Computed values

Within r2SCAN+rVV10//rev-vdW-DF2, the surface reaction CH3CH2NHCH3* → CH3CHNHCH3* + H* on the Ni-terminated δ-Ni2Si(100) surface (axes b < a < c) (remark: not checked against measurements) is found to have a reaction energy with each species adsorbed separately of 0.46 eV.